First-principles data

- layered monoclinic germanium disulphide, substitutional In on the Ge site: r2SCAN+rVV10, against HSE06's band edges defect's acceptor level, above the valence-band top 1.12 eV, defect's deepest level, from the nearer band edge 1.12 eV, peak of the defect's emission 1.92 eV, defect's classical barrier to capture 2.13 eV
- TiSiO4 (titanium orthosilicate) in F-43m, substitutional B on the Si site: r2SCAN, against HSE06's band edges defect's acceptor level, above the valence-band top 1.93 eV, defect's deepest level, from the nearer band edge 1.93 eV
- Sm2MgPdO6 in P21/c, Lu on Pd's site: r2SCAN, against HSE06's band edges (remark: 4f levels left out) defect's acceptor level, above the valence-band top 0.85 eV, defect's deepest level, from the nearer band edge 0.85 eV
- CdIn2SiAs4 in I-42m, Li on Cd's site: a hydrogen-like model (on r2SCAN+rVV10's band mass) (remark: a hydrogen-like estimate) defect's acceptor level, above the valence-band top 0.02 eV, defect's deepest level, from the nearer band edge 0.02 eV